DFT results

| Compound | Symmetry | System | Theory | Remark | Result |
|---|---|---|---|---|---|
| zinc blende ZnS | F4̄3m | substitutional nitrogen on the sulfur site (NS), net spin 0 μB at charge +1 and 1 μB at charge 0 | DFT-r2SCAN | it has rearranged away from the named sites; the carrier changes its orbital on the way; one vibration describes it poorly; one charge would lose its carrier to a band; such barriers missed their lab check, and real ones can be far lower | classical barrier to hole trapping by the defect in charge state 0, from configuration-coordinate curves 1.21 eV |
| HfZrO₄ | Pc | carbon-hydrogen pair (C_O–Hᵢ), on the O site with 2 Hf + 2 Zr neighbours at a mean 2.19 Å, net spin 1 μB at charge -2 and 0 μB at charge -3, in a metastable form at charge -2 | DD-r2SCAN | one charge is never the lowest (negative U); such barriers missed their lab check, and real ones can be far lower | height of the crossing point above the initial-state minimum in the configuration coordinate diagram, electron capture at q = -2 0.94 eV; Marcus barrier for electron capture in charge state -2 0.94 eV |
| zinc blende SiGe | - | vacancy-vacancy pair (VGe–VGe), an ordered alloy, net spin 1 μB at charge -1 and 0 μB at charge -2 | DFT-HSE06 | the same atoms are lower as another defect; from an extrapolated curve; such barriers missed their lab check, and real ones can be far lower | height of the crossing point above the initial-state minimum in the configuration coordinate diagram, electron capture at q = -1 0.04 eV |
| 4H-SiC | P63mc | Cl on C's site next to interstitial H, on the quasi-cubic site of C, net spin 0 μB at charge +2 and 1 μB at charge +1 | DFT-HSE06 | from an extrapolated curve; such barriers missed their lab check, and real ones can be far lower | classical barrier to hole trapping by the defect in charge state +1, from configuration-coordinate curves 1.29 eV |
| rhombohedral LaAlO₃ | R3̄c | substitutional cobalt on the aluminum site (CoAl), net spin 0 μB at charge 0 and 1 μB at charge -1, in a metastable form at charge -1 | DD-r2SCAN | a lower electronic state was found; a real capture probably passes through an excited state; from an extrapolated curve; such barriers missed their lab check, and real ones can be far lower | height of the crossing point above the initial-state minimum in the configuration coordinate diagram, electron capture at q = 0 0.30 eV |
| monoclinic ZrO2 | P21/c | interstitial C, net spin 1 μB at charge +3 and 0 μB at charge +2, in a metastable form at charge +2 | HISS | one charge is never the lowest (negative U); such barriers missed their lab check, and real ones can be far lower | height of the crossing point above the initial-state minimum in the configuration coordinate diagram, electron capture at q = +3 0.22 eV; Marcus barrier for electron capture in charge state +3 0.13 eV |
| α-quartz SiO₂ | - | boron-copper pair (B_Si–Cuᵢ), net spin 1 μB at charge -1 and 0 μB at charge -2, in a metastable form at charge -2 | HISS | one charge is never the lowest (negative U); such barriers missed their lab check, and real ones can be far lower | height of the crossing point above the initial-state minimum in the configuration coordinate diagram, electron capture at q = -1 0.00 eV; Marcus barrier for electron capture in charge state -1 0.00 eV |
| GaAs | - | substitutional antimony on the gallium site (SbGa), net spin 0 μB at charge +2 and 1 μB at charge +1 | HISS | from an extrapolated curve; such barriers missed their lab check, and real ones can be far lower | height of the crossing point above the initial-state minimum in the configuration coordinate diagram, electron capture at q = +2 0.41 eV |